Calculated properties

ωB97X-D3(BJ) gives gaseous SbCl2(NHtBu)⁻ (doublet, anion of: (tert-butylamido)dichloroantimony) a minimum Sb–Cl distance between central atom and ligand of 2.594 Å, a longest centre–ligand distance r_max(Sb–Cl) of 2.646 Å, a r(Sb-N) of 2.027 Å, an angle Cl-Sb-Cl of 175 deg, a minimum Cl-Sb-N angle of 83 deg and a θ_max(Cl–Sb–N) of 92 deg.